- α-cristobalite SiO₂(101) slab bearing 4.9 single silanols (≡Si-OH) per square nanometer of surface, band of the antisymmetric deformation of CH3 bonded to N (8 modes per cell) at the reacting site after the step O-SiMe3* + SiH(NMe2)3 → O-SiH(NMe2)2* + SiMe3(NMe2) (earlier: SiMe3(NMe2) binds at O-H and loses NMe2 as HNMe2), 1.6 nm² cell: rev-vdW-DF2 (remark: such values missed their lab check in r2SCAN+rVV10; the product may have lower forms) intensity-weighted ⟨ν̃_harm⟩ 1450 1/cm